Computed values

amorphous 2:3:1 indium-gallium-zinc oxide, In atom (neighbours O at 2.12, 2.15, 2.17, 2.21 and 2.38 Å; H at 2.08 Å; nearest metal Ga at 2.92 Å; 2.08 Å from the defect) at an O vacancy holding one H (charge 0; as H on metal; the missing O was bonded to 2 In, 1 Ga and 1 Zn; nearest metals In at 1.9 Å, In at 2.0 Å, In at 2.6 Å, In at 2.8 Å and Ga at 3.4 Å) by r²SCAN (remark: not checked against measurements; a learned potential made the glass; this method's Ga and In couplings were 30 to 70% too small in two measured radicals; the isotropic part lacks core polarization; this form is never the stable one in HSE06) => isotropic hyperfine interaction with the indium-115 nucleus 46.3 MHz, smallest-magnitude principal value of the ¹¹⁵In hyperfine tensor 45.5 MHz, second-strongest principal hyperfine coupling to the indium-115 nucleus 45.6 MHz, A$_{max}$(¹¹⁵In) (hyperfine principal value of largest magnitude) 47.9 MHz
amorphous oxide of In and Ga in the atomic ratio 1:1, In atom (neighbours O at 2.08, 2.09, 2.21, 2.22, 2.23 and 2.34 Å; nearest metal In at 3.14 Å; 4.95 Å from the defect) at an O vacancy (charge +1; the missing O was bonded to 3 Ga; nearest metals Ga at 1.9 Å, Ga at 2.1 Å, Ga at 2.3 Å, Ga at 3.3 Å and In at 3.4 Å) by r²SCAN (remark: not checked against measurements; a learned potential made the glass; the structure isn't a minimum in HSE06; it may ionize in a larger cell; this method's Ga and In couplings were 30 to 70% too small in two measured radicals; the isotropic part lacks core polarization; this form is never the stable one in HSE06) => isotropic hyperfine interaction with the indium-115 nucleus 119 MHz, smallest-magnitude principal value of the ¹¹⁵In hyperfine tensor 115 MHz, second-strongest principal hyperfine coupling to the indium-115 nucleus 116 MHz, A$_{max}$(¹¹⁵In) (hyperfine principal value of largest magnitude) 125 MHz
a-InGaZnO$_{4}$ at a low density of 4.75 g/cm³, In atom (neighbours O at 2.03, 2.10, 2.11 and 2.17 Å; nearest metal Zn at 2.95 Å; 2.18 Å from the defect) at an O vacancy (charge +1; the missing O was bonded to 3 In; nearest metals In at 2.2 Å, In at 2.3 Å, In at 3.0 Å, Zn at 3.2 Å and In at 3.7 Å) by LAK on r2SCAN geometries (remark: not checked against measurements; a learned potential made the glass; the isotropic part lacks core polarization; this form is never the stable one in HSE06) => isotropic hyperfine interaction with the indium-115 nucleus 1472 MHz, smallest-magnitude principal value of the ¹¹⁵In hyperfine tensor 1435 MHz, second-strongest principal hyperfine coupling to the indium-115 nucleus 1436 MHz, A$_{max}$(¹¹⁵In) (hyperfine principal value of largest magnitude) 1544 MHz
amorphous In-Ga-Zn oxide (In:Ga:Zn = 1:3:2), In atom (neighbours O at 2.11, 2.15, 2.15, 2.19 and 2.25 Å; H at 2.17 Å; nearest metal Ga at 2.99 Å; 2.17 Å from the defect) at interstitial H (charge 0; as H on metal; nearest metals Zn at 1.9 Å, In at 2.2 Å, Ga at 2.2 Å, Ga at 3.1 Å and Ga at 3.3 Å) by LAK on r2SCAN geometries (remark: a learned potential made the glass; the structure isn't a minimum in HSE06; the isotropic part lacks core polarization; this form is never the stable one in HSE06) => isotropic hyperfine interaction with the indium-115 nucleus -194 MHz, smallest-magnitude principal value of the ¹¹⁵In hyperfine tensor -188 MHz, second-strongest principal hyperfine coupling to the indium-115 nucleus -193 MHz, A$_{max}$(¹¹⁵In) (hyperfine principal value of largest magnitude) -200 MHz
amorphous 3:1:1 indium-gallium-zinc oxide, In atom (neighbours O at 2.01, 2.04, 2.06 and 2.16 Å; nearest metal Ga at 3.13 Å; 2.31 Å from the defect) at an O vacancy (charge +1; the missing O was bonded to 2 In and 1 Ga; nearest metals In at 1.7 Å, Ga at 2.0 Å, In at 2.3 Å, In at 3.0 Å and In at 3.4 Å) by r²SCAN (remark: not checked against measurements; a learned potential made the glass; it may ionize in a larger cell; this method's Ga and In couplings were 30 to 70% too small in two measured radicals; the isotropic part lacks core polarization; this form is never the stable one in HSE06) => isotropic hyperfine interaction with the indium-115 nucleus 236 MHz, smallest-magnitude principal value of the ¹¹⁵In hyperfine tensor 225 MHz, second-strongest principal hyperfine coupling to the indium-115 nucleus 226 MHz, A$_{max}$(¹¹⁵In) (hyperfine principal value of largest magnitude) 257 MHz
amorphous 1:2:1 indium-gallium-zinc oxide, In atom (neighbours O at 2.09, 2.14, 2.17, 2.21 and 2.27 Å; nearest metal Ga at 2.97 Å; 2.28 Å from the defect) with the most spin in its sphere at an O vacancy (charge +1; the missing O was bonded to 2 In, 1 Ga and 1 Zn; nearest metals Zn at 2.1 Å, In at 2.2 Å, In at 2.3 Å, Ga at 2.5 Å and In at 3.3 Å) by r²SCAN (remark: not checked against measurements; a learned potential made the glass; this method's Ga and In couplings were 30 to 70% too small in two measured radicals; the isotropic part lacks core polarization; this form is never the stable one in HSE06) => isotropic hyperfine interaction with the indium-115 nucleus 1451 MHz, smallest-magnitude principal value of the ¹¹⁵In hyperfine tensor 1391 MHz, second-strongest principal hyperfine coupling to the indium-115 nucleus 1396 MHz, A$_{max}$(¹¹⁵In) (hyperfine principal value of largest magnitude) 1566 MHz
amorphous oxide of In and Zn in the atomic ratio 1:2, metal with the most spin at an O vacancy holding one H (charge 0; with one electron trapped on metals) by LAK on r2SCAN geometries (remark: not checked against measurements; a learned potential made the glass; the isotropic part lacks core polarization; such forms are almost never the stable ones; some sites may ionize in a larger cell) => isotropic ¹¹⁵In hyperfine coupling (mean over 4 sites where that is In) 2931 MHz, minimum isotropic ¹¹⁵In hyperfine coupling constant among 4 sites where that atom is In 1737 MHz, Fermi-contact term of the ¹¹⁵In hyperfine interaction (highest value among 4 sites where that atom is In) 5873 MHz, scatter (1σ) of the isotropic ¹¹⁵In hyperfine coupling (over 4 sites where that is In) 1978 MHz
amorphous oxide of In and Ga in the atomic ratio 1:2, In atom (neighbours O at 2.08, 2.14, 2.17, 2.17 and 2.23 Å; nearest metal Ga at 3.14 Å; 4.77 Å from the defect) at an O vacancy holding one H (charge 0; as H on metal; the missing O was bonded to 2 Ga; nearest metals Ga at 1.6 Å, Ga at 1.9 Å, Ga at 2.6 Å, In at 3.2 Å and Ga at 3.5 Å) by r²SCAN (remark: not checked against measurements; a learned potential made the glass; it may ionize in a larger cell; this method's Ga and In couplings were 30 to 70% too small in two measured radicals; the isotropic part lacks core polarization; this form is never the stable one in HSE06) => isotropic hyperfine interaction with the indium-115 nucleus 96.8 MHz, smallest-magnitude principal value of the ¹¹⁵In hyperfine tensor 95.2 MHz, second-strongest principal hyperfine coupling to the indium-115 nucleus 95.5 MHz, A$_{max}$(¹¹⁵In) (hyperfine principal value of largest magnitude) 99.6 MHz
amorphous In-Ga-Zn oxide (In:Ga:Zn = 1:1:2), In atom (neighbours O at 2.10, 2.11, 2.13, 2.16 and 2.18 Å; nearest metal Zn at 3.04 Å; 4.44 Å from the defect) at an O vacancy (charge +1; the missing O was bonded to 2 In and 2 Zn; nearest metals Zn at 1.8 Å, In at 2.2 Å, In at 2.5 Å, Zn at 2.6 Å and Ga at 3.3 Å) by LAK on r2SCAN geometries (remark: not checked against measurements; a learned potential made the glass; the isotropic part lacks core polarization; this form is never the stable one in HSE06) => isotropic hyperfine interaction with the indium-115 nucleus 54.0 MHz, smallest-magnitude principal value of the ¹¹⁵In hyperfine tensor 52.8 MHz, second-strongest principal hyperfine coupling to the indium-115 nucleus 53.0 MHz, A$_{max}$(¹¹⁵In) (hyperfine principal value of largest magnitude) 56.0 MHz
amorphous In-Ga oxide (In:Ga = 2:1), In atom (neighbours O at 2.12, 2.12, 2.16, 2.24, 2.27 and 2.38 Å; nearest metal In at 3.18 Å; 6.56 Å from the defect) at an O vacancy holding one H (charge 0; as H on metal; the missing O was bonded to 2 In and 1 Ga; nearest metals Ga at 1.9 Å, In at 2.2 Å, In at 2.3 Å, In at 3.4 Å and In at 3.5 Å) by r²SCAN (remark: not checked against measurements; a learned potential made the glass; this method's Ga and In couplings were 30 to 70% too small in two measured radicals; the isotropic part lacks core polarization; this form is never the stable one in HSE06) => isotropic hyperfine interaction with the indium-115 nucleus 69.6 MHz, smallest-magnitude principal value of the ¹¹⁵In hyperfine tensor 67.7 MHz, second-strongest principal hyperfine coupling to the indium-115 nucleus 67.9 MHz, A$_{max}$(¹¹⁵In) (hyperfine principal value of largest magnitude) 73.1 MHz